Simulation summary

Compound & System & Functional & Remark & ΔE$_{B}$(Ga 1s, initial state) with respect to the pristine-film Ga average [eV] & Initial-state Ga 1s core-level binding energy shift relative to the same atom in the defect-free structure [eV] \\
\hline
am-InGaZnO$_{4}$ & Ga atom (bonded to 4 O; 3.72 Å from the defect) at an O vacancy (charge 0; the missing O was bonded to 2 In and 1 Ga; nearest metals In at 1.4 Å, Ga at 1.7 Å, In at 2.2 Å, Ga at 3.7 Å and Ga at 3.7 Å) & DFT (r2SCAN) & not checked against measurements; a learned potential made the glass; with the core hole its sign may differ & -0.43 & 0.02 \\
am-Ga$_{2}$O$_{3}$ & Ga atom (with a share of the trapped electrons; neighbours O at 1.92, 1.97, 2.00 and 2.10 Å; nearest metal Ga at 2.43 Å; 5.37 Å from the defect) at interstitial H (charge -1; as a hydroxyl; nearest metals Ga at 2.4 Å, Ga at 2.4 Å, Ga at 2.5 Å, Ga at 2.8 Å and Ga at 3.2 Å) & DFT (r2SCAN) & not checked against measurements; a learned potential made the glass; metals trap two of the electrons, and in HSE06 such forms are almost never as stable as charge +1; includes a lasting rearrangement of the glass; without the cell's charged background, about 0.2 eV higher per unit of positive charge; with the core hole its sign may differ & -0.41 & 0.14 \\